Computed values

Crystal  Case  Functional  Remark  Si 2p3/2 core-level shift relative to Si bonded to 2 H and 2 Cl in gas-phase SiH<sub>2</sub>Cl<sub>2</sub> after adding the work function of the adsorbate-free surface [eV]
Ir(111)-(2×2)-O (θ = 1/4, fcc sites)  Si atom (bonded to 2 H and 2 Cl) of intact adsorbed SiH2Cl2, at a coverage of 0.98/nm²  PBEsol ΔSCF on r2SCAN+rVV10 geometries  not checked against measurements; at best metastable, as a reacted form is lower  -1.51